Simulation summary

Ga₂Pt₂CoMnTi₂ (space group P4̄m2) by DFT-r2SCAN => reflectance at 450 nm 49 %, reflectance at 550 nm 50 %, reflectance at 633 nm 48 %, reflectance at 650 nm 48 %
Nb2V3Ge (space group R-3m) by DFT-r2SCAN => reflectance at 450 nm 54 %, reflectance at 550 nm 61 %, reflectance at 633 nm 62 %, reflectance at 650 nm 61 %